Computed values

Compound  Case  Method  Remark  Forward barrier from the adsorbed state [eV]  Transition state energy ETS referenced to the non-interacting reactants [eV]
α-cristobalite SiO2(101) with 4.9 single silanols per nm²  reaction Sn-O-H* + SiH3(NiPr2) → Sn-O-SiH3* + HNiPr2 (next cycle's ligand exchange; following O-H* + SnCl4 → O-SnCl3* + HCl and then O-SnCl3* + H2O → O-SnCl2(OH)* + HCl and then O-SnCl2(OH)* + H2O → O-SnCl(OH)2* + HCl and then O-SnCl(OH)2* + H2O → O-Sn(OH)3* + HCl; the grafted Sn is bonded to one O and one OH of the surface), 1.63 nm² cell  r2SCAN+rVV10  this method missed its lab check on barriers; a barrierless path may exist; the starting surface has a lower form  0.11  -0.71